We ran PET-OMat-S (machine-learned potential) on LiCu₂VSeS₃ (space group Cm) and found that its B_0 is 26 GPa.